Simulation summary

- Mg(BF4)2 (space group C2/m): r2SCAN+rVV10 enthalpy of formation -3.3 eV/atom